bare Pd(111), surface Pd atom (bonded to 9 Pd, and to C of the adsorbate; 0.2 Å above the adsorbate-free surface's top heavy atom) beside intact adsorbed pyridine, coverage 0.95 per nm²
functional: RPBE ΔSCF on r²SCAN+rVV10 geometries
remark: its lab check passed, but had no case like this
core-level Pd 3d5/2 binding energy (from the Fermi level, calibrated to one measured line): 335.36 eV
core-level Pd 3d5/2 binding-energy shift (relative to the substrate's own line): 0.28 eV